DFT results

Calculations on Sr2N (R-3m) (+2.4% uniaxial strain along [0001], other dimensions held) with PET-OMAD-S (machine-learned potential) yield a lowest zone-center optical phonon frequency (negative if imaginary) of 101.2 cm^-1.